scandium chromite (ScCrO3) [#62]
functional: DFT-HSE06
remark: not the ground state
heat of formation: -3.03 eV atom⁻¹

MgHg3ZnTe5 [#160]
functional: DFT-PBEsol
mean atomic volume: 32.9 Å^3/atom